Computed values

| compound | space group | system | functional | static dielectric constant used in AMSET | effective polar phonon frequency in energy units [meV] |
|---|---|---|---|---|---|
| Mg2As2Te2Se3 | P-3m1 | temperature: 600, carriers: electrons, doping: 19 | phonons at Γ and the response to a field (r2SCAN+rVV10) | 76.0 | 25 |